Simulation summary

Formula, System, Method, Remark, Result
"AlMe2(OiPr) adsorbed on hydroxylated rutile SnO2(110), with 4.7 terminal OH and 4.7 bridging OH per nm²", "coverage 0.78 per nm², reacted: AlC5H14O (with H from the surface, on O)", r2SCAN+rVV10, -, nonlocal dispersion contribution to the adsorption energy -0.51 eV
"atomic H adsorbed on hydroxylated wurtzite ZnO(0001), with 5.6 bridging OH per nm²", 0.92 adsorbates per nm², r2SCAN+rVV10, "a self-trapped state could be lower; the gap nearly closes, so it's sensitive to the cell and method; the slab has an unscreened polarization field; a bond of the surface opens", nonlocal dispersion contribution to the adsorption energy -0.05 eV; ΔE_ZPE on adsorption 0.33 eV; largest harmonic wavenumber of the adsorbed species 3175 cm^-1
GaEt3 adsorbed on bare Ir(111), "coverage 0.98 per nm², reacted: split into GaC2H5 (on Ir) and 2 × C2H5 (on Ir), 2 Ga-C bonds opened", r2SCAN+rVV10, -, nonlocal dispersion contribution to the adsorption energy -0.93 eV